Within DFT (PBEsol), the (001) surface of La2BiTe in I41/amd (9.7 Å film) is found to have a surface energy of 0.5 J/m².